Crystal	Space group	Functional	Cell volume per atom [Å^3/atom]
tetragonal W8MnAl	No. 83	r²SCAN	15.6